formula	symmetry	system	theory	remark	1D effective phonon energy ħΩ, charge +1, +1/0 CCD [meV]	Franck–Condon energy EFC in final charge state 0, from the ground-state geometry of initial charge state +1 [eV]	Huang–Rhys factor for lattice relaxation after the charge-state change +1 → 0, evaluated in charge state 0	1D effective phonon energy ħΩ, charge 0, +1/0 CCD [meV]	FWHM at 0 K of the luminescence from electron capture by a centre of charge +1 [eV]
monoclinic HfO2	No. 14	N-H pair (N_{O}–H_{i}), on O bonded to 3 Hf at 2.08 Å on average, magnetization 1 μB per cell at charge +1 and 0 μB per cell at charge 0	r2SCAN	one charge is never the lowest (negative U); such values missed their lab check	29	1.23	30	35	0.56